Simulation summary

When the reaction Hf(NMe2)4 → C8H23HfN4* + H* (by C-H scission; Hf(NMe2)4 = tetrakis(dimethylamido)hafnium) on clean Ru(10$\bar{1}$0) (surface cell area 0.92 nm², p = 10 Pa) is calculated with transition-state theory on rev-vdW-DF2//r2SCAN+rVV10 (remark: this method missed its lab check on sticking probabilities; crowded by its periodic images; its electronic state is in doubt; r2SCAN+rVV10's magnetism here may be an artefact), the Arrhenius E$_a$ of the reaction from the adsorbed state at 250 °C is 0.18 eV, the log10[k(250 °C)/s⁻¹] for the adsorbed precursor state reacting is 11.3, the log10 of the back-reaction rate constant in s⁻¹ at 250 °C is 5.8 and the log10 of the reactive sticking coefficient at 250 °C is 0.0. We ran transition-state theory on optB88-vdW//r2SCAN+rVV10 on the reaction [CH3O]* + Ru(PhEt)(Et-chd) → [CH3O]Ru(PhEt)* + Et-chd (Ru(PhEt)(Et-chd) = (1-ethyl-1,4-cyclohexadiene)(ethylbenzene)ruthenium) at a full inhibitor layer of trimethoxy(propyl)silane (bound by Si(nPr)(OMe)3 → SiC5H13O2* + CH3O*; 1.7 per nm²) on TiN (100), bare (surface cell area 1.78 nm², p = 10 Pa) (remark: not checked against measurements; a spectator ligand has slipped on or left its metal; the separated products may be too high; with estimated vibrations) and found that its activation energy from the local Arrhenius slope for gaseous product desorption at 250 °C is 1.01 eV and its decadic logarithm of the rate constant for release of the gaseous product from the surface in s⁻¹ at 250 °C is 8.9. We ran ωB97M-V//r2SCAN+rVV10 on the reaction Ru(tmm)(CO)3 → Ru(tmm)(CO)2* + CO (Ru(tmm)(CO)3 = tricarbonyl(trimethylenemethane)ruthenium) on OCH$_3$-terminated α-cristobalite SiO$_2$(101) (4.9 OCH$_3$/nm²) (1.63 nm² supercell) (remark: not checked against measurements) and found that its E(adsorbed products) − E(separated reactants) is 0.64 eV, its overall reaction energy, separated reactants to separated products is 0.81 eV and its product desorption energy is 0.17 eV. We ran transition-state theory on optB88-vdW//r2SCAN+rVV10 on the reaction O-[C4H12NSi]* + HfI4 → O-HfI3* + [C4H12NSi]I at a full inhibitor layer of bis(dimethylamino)dimethylsilane (bound by SiMe2(NMe2)2 + H* → SiC4H12N* + C2H7N; 1.7 per nm²), less one molecule per cell, on a-HfO$_2$ with a surface OH coverage of 6.7 per nm² (surface cell area 1.19 nm², p = 10 Pa) (remark: not checked against measurements; one patch of a glass that a learned potential made; with estimated vibrations) and found that its log10 of the site-normalized net reaction rate in s⁻¹ at 250 °C, with competing channels neglected is -2.6 and its log10 of the site-normalized net reaction rate in s⁻¹ at 350 °C, with competing channels neglected is -2.5. We ran transition-state theory on rev-vdW-DF2//r2SCAN+rVV10 on the reaction [C4H10O3P]* + HfI4 → I* + [C4H10O3P]HfI3* at a full inhibitor layer of butylphosphonic acid (bound by BuPO3H2 → PC4H10O3* + ½ H2; 5.4 per nm²), less one molecule per cell, on bare Cu(111) (1.48 nm² cell, gas at 10 Pa) (remark: not checked against measurements; a lower path may exist; from a constrained structure, not a true saddle; the reference layer relaxed to a lower form; the top may be a constrained point on the way into the layer; with estimated vibrations) and found that its Arrhenius E$_a$ of the reaction from the adsorbed state at 250 °C is 2.42 eV, its log10[k(250 °C)/s⁻¹] for the adsorbed precursor state reacting is -10.2, its log10 of the back-reaction rate constant in s⁻¹ at 250 °C is -8.0 and its log10 of the reactive sticking coefficient at 250 °C is -25.8. We ran optB88-vdW//r2SCAN+rVV10 on the reaction C3H7O* + H2O → iPrOH + OH* at a full inhibitor layer of isopropanol (bound by iPrOH → C3H7O* + ½ H2; 4.0 per nm²) on bare W(110) (1.48 nm² cell) (remark: r2SCAN+rVV10 missed its lab check on layers' densities and losses) and found that its E(adsorbed products) − E(separated reactants) is -0.37 eV, its overall reaction energy, separated reactants to separated products is 0.70 eV, its ΔE$_r$ for non-interacting reactants going to non-interacting products, with the surface annealed is 0.47 eV and its product desorption energy is 1.07 eV. We ran transition-state theory on HSE06-D3(BJ)//r2SCAN+rVV10 on H2O adsorbed on a full inhibitor layer of butanethiol (bound by BuSH + OH* → C4H9S* + H2O; 5.7 per nm²) on wz-CoO(0001) with 5.7 bridging OH nm⁻², as a model of the native oxide on cobalt (surface cell area 1.40 nm², p = 10 Pa) (remark: r2SCAN+rVV10 missed its lab check on layers' densities and losses; includes a rearrangement of the surface; may be too slow, as its settled product isn't used) and found that its log10 of the equilibrium fractional coverage by the intact molecule at 250 °C, ignoring reactions is -11.4. We ran transition-state theory on optB88-vdW//r2SCAN+rVV10 on the reaction HfCp(NMe2)3 → C11H22HfN3* + H* (by C-H scission; HfCp(NMe2)3 = (cyclopentadienyl)tris(dimethylamido)hafnium) on bare NiAl(110) (0.92 nm² cell, gas at 10 Pa) (remark: r2SCAN+rVV10 missed its lab check on sticking probabilities) and found that its log10 of the back-reaction rate constant in s⁻¹ at 250 °C is 5.1 and its log10 of the reactive sticking coefficient at 250 °C is -7.1.